Calculated properties

Calculations on Tc3Se4F (#2) with r2SCAN+rVV10 yield a formation energy of -0.89 eV per atom.
Calculations on Mn3Pd2Au6 (C2/m) with r2SCAN + SOC yield a magnetic anisotropy constant of 0.090 MJ/m³, a magnetic anisotropy energy of 0.035 meV per magnetic atom and a spin magnetisation of 0.82 T.